## ZrBa₃S₅ (P4/mmm)
r2SCAN+rVV10 results
calculated min. direct gap: 1.04 eV

## Th₃Sb₄ (I-43d)
DFT-HSE06 results
calculated min. direct gap: 0.62 eV
calculated Eg^SOC: 0.07 eV
ρ: 9.44 g/cm3
energy relative to competing phases: -100 meV/atom

## GaZnLiCs₃Sb₃ (P-6)
HSE06+D3 results
calculated min. direct gap: 1.45 eV
ρ: 4.79 g/cm3
energy relative to competing phases: 44 meV/atom

## AlBe₃N₃ (P6₃/mmc)
DFT-HSE06 results
calculated min. direct gap: 6.92 eV
ρ: 3.19 g/cm3
energy relative to competing phases: 70 meV/atom

## NaF₃ (P-3c1)
DFT-HSE06 results
calculated min. direct gap: 4.11 eV

## BiPbAsS (R3m)
DFT-HSE06 results
calculated min. direct gap: 0.77 eV

## CdPbRb₂Br₄Cl₂ (P2₁/c)
DFT-HSE06 results
calculated min. direct gap: 3.90 eV

## AlSi₃C₃N (P3m1)
DFT-HSE06 results
calculated min. direct gap: 4.88 eV
ρ: 3.24 g/cm3
energy relative to competing phases: 27 meV/atom